When ZrRu4Ga3 in R-3m, rhombohedral is calculated with r2SCAN, the electrons per atom (filled shells, Ga 4p) is 2.1 and the band centre from the Fermi level (filled shells, Ga 4p) is -3.51 eV.
When ordered W0.75Mo2.25Ge in Pm, monoclinic is calculated with r2SCAN, the electrons per atom (filled shells, W 5d) is 5.0, the band centre from the Fermi level (filled shells, W 5d) is -3.28 eV, the electrons per atom (filled shells, Mo 4d) is 5.3, the band centre from the Fermi level (filled shells, Mo 4d) is -3.15 eV, the electrons per atom (filled shells, Ge 4s) is 1.2 and the band centre from the Fermi level (filled shells, Ge 4s) is -10.53 eV.
When ScMnFeB2 in I-4m2, tetragonal is calculated with r2SCAN, the electrons per atom (filled shells, B 2p) is 2.7 and the band centre from the Fermi level (filled shells, B 2p) is -3.38 eV.
When MgF2 (magnesium fluoride) in I41/amd, tetragonal is calculated with r2SCAN, the electrons per atom (filled shells, F 2p) is 5.9 and the band centre from the valence band top (filled shells, F 2p) is -1.35 eV.
We ran r2SCAN on Y2IrSi3 in Fmmm, orthorhombic and found that its electrons per atom (filled shells, Y 4d) is 2.0, its band centre from the Fermi level (filled shells, Y 4d) is -2.67 eV, its electrons per atom (filled shells, Ir 5d) is 8.2, its band centre from the Fermi level (filled shells, Ir 5d) is -2.86 eV, its electrons per atom (filled shells, Si 3p) is 3.0 and its band centre from the Fermi level (filled shells, Si 3p) is -3.52 eV.
We ran r2SCAN on BaZnGe in P63/mmc, hexagonal and found that its electrons per atom (filled shells, Ge 4p) is 4.2 and its band centre from the Fermi level (filled shells, Ge 4p) is -1.81 eV.
When Tl2Ta2(HP5O16)(PO4)2 in P21/m, monoclinic is calculated with r2SCAN, the electrons per atom (filled shells, H 1s) is 0.3, the band centre from the valence band top (filled shells, H 1s) is -8.83 eV, the electrons per atom (filled shells, P 3p) is 1.1, the band centre from the valence band top (filled shells, P 3p) is -6.04 eV, the electrons per atom (filled shells, O 2p) is 4.9 and the band centre from the valence band top (filled shells, O 2p) is -3.63 eV.
We ran r2SCAN on Ti4Ru5Sn in P4/mmm, tetragonal and found that its electrons per atom (filled shells, Ti 3d) is 2.7, its band centre from the Fermi level (filled shells, Ti 3d) is -2.77 eV, its electrons per atom (filled shells, Ru 4d) is 7.4, its band centre from the Fermi level (filled shells, Ru 4d) is -2.99 eV, its electrons per atom (filled shells, Sn 5s) is 1.2 and its band centre from the Fermi level (filled shells, Sn 5s) is -9.31 eV.
When Rh2IrO6 in P42/mnm, tetragonal is calculated with r2SCAN, the electrons per atom (filled shells, Rh 4d) is 7.0, the band centre from the Fermi level (filled shells, Rh 4d) is -3.48 eV, the electrons per atom (filled shells, Ir 5d) is 6.5, the band centre from the Fermi level (filled shells, Ir 5d) is -4.30 eV, the electrons per atom (filled shells, O 2p) is 4.8 and the band centre from the Fermi level (filled shells, O 2p) is -4.98 eV.
When Pd6GeBi2 in Immm is calculated with r2SCAN, the electrons per atom (filled shells, Pd 4d) is 9.3, the band centre from the Fermi level (filled shells, Pd 4d) is -3.17 eV, the electrons per atom (filled shells, Ge 4s) is 1.4, the band centre from the Fermi level (filled shells, Ge 4s) is -9.63 eV, the electrons per atom (filled shells, Ge 4p) is 2.7 and the band centre from the Fermi level (filled shells, Ge 4p) is -4.32 eV.
We ran r2SCAN on Fe2CoZnN in P4/mmm and found that its electrons per atom (filled shells, Fe 3d) is 6.7, its band centre from the Fermi level (filled shells, Fe 3d) is -2.76 eV, its electrons per atom (filled shells, Co 3d) is 7.8, its band centre from the Fermi level (filled shells, Co 3d) is -2.29 eV, its electrons per atom (filled shells, Zn 3d) is 10 and its band centre from the Fermi level (filled shells, Zn 3d) is -7.49 eV.
We ran r²SCAN+U on BaPuCl5 in C2/c, monoclinic and found that its electrons per atom (filled shells, Ba 5p) is 6.0, its band centre from the valence band top (filled shells, Ba 5p) is -12.19 eV, its electrons per atom (filled shells, Pu 6d) is 1.7, its electrons per atom (filled shells, Pu 5f) is 5.2, its band centre from the valence band top (filled shells, Pu 5f) is -0.61 eV and its electrons per atom (filled shells, Cl 3p) is 5.5.